Simulation summary

At the r²SCAN ΔSCF on r²SCAN+rVV10 geometries level, an N atom (in NH3, which has no bond to the surface; bonded to 3 H; accepting an H bond from O) of reacted NH2 (turned into NH3 (with H from the slab, with no bond to the surface)) on TiN(111) with a complete O monolayer at the would-be N positions and 1/3 ML of H bound to O (coverage 1.08 per nm²) (remark: its lab check passed, but had no case like this; an idealized termination; other products may be lower) shows a N 1s core-level shift excluding final-state screening, relative to the same line of the substrate of 0.58 eV.
At the r²SCAN ΔSCF on r²SCAN+rVV10 geometries level, an N atom (in C6H19N2Si, which has no bond to the surface; bonded to H, 2 C and Si) of reacted SiMe2(NMe2)2 (turned into C6H19N2Si (with H from the slab, with no bond to the surface)) on Ru(0001), with a full layer of H in fcc hollows (coverage 0.99 per nm²) (remark: not checked against measurements; other products may be lower) shows an initial-state part of the N 1s shift (relative to N bonded to 2 C and Si in gaseous SiMe2(NMe2)2, after adding the adsorbate-free surface's work function) of 5.06 eV.
At the r²SCAN ΔSCF on r²SCAN+rVV10 geometries level, an N atom (bonded to 2 C and Hf; one of 2 alike) of intact adsorbed HfCp(NMe2)3 on clean (110)-oriented NiAl surface (coverage 1.08 per nm²) (remark: not checked against measurements) shows an initial-state part of the N 1s shift (relative to N bonded to 2 C and Hf in gaseous HfCp(NMe2)3, after adding the adsorbate-free surface's work function) of 2.12 eV.